Calculated properties

DD-RSH-CAM gives MgScNO (space group P4/mmm) (+2.4% [001] uniaxial strain, lateral dimensions fixed) a calculated energy gap of 2.36 eV.
HSE gives NbZr3C4 (space group Pmmm) a DOS near EF (about ±0.2 eV) of 0.181 states/eV per atom.